Computed values

r2SCAN meta-GGA run on NiZn15 (P-6m2) finished: L* = 88, redness (a*) = -1, colour coordinate b* = 1, CIELAB chroma C* = 1
r2SCAN meta-GGA run on Y2Ru2Ir3B4 (Fmmm) finished: L* = 75, redness (a*) = 1, colour coordinate b* = 0.00, CIELAB chroma C* = 1